Calculated properties

Formula; System; Functional; Mean length of the stretching bonds [Å]
α-cristobalite SiO2(101) surface with 4.9 single silanol groups per nm²; "band of the O-H stretch of weakly hydrogen-bonded OH bonded to Si (the lower in wavenumber of 2 such; 2 modes per cell) at the reacting site before the step O-H* + SiMe3(OEt) → O-SiMe2(OEt)* + CH4, slab model with a cell area of 1.6 nm²"; rev-vdW-DF2; 0.981